Simulation summary

r2SCAN+rVV10 run on isolated HF molecule on free-standing 1L h-BN with a 4-atom pore formed by removing one N and its three nearest neighbours, whose 6 rim atoms are each bonded to one H, permeation TS (remark: within the noise) finished: imaginary wavenumber along the path with the sheet held still = 42 cm-1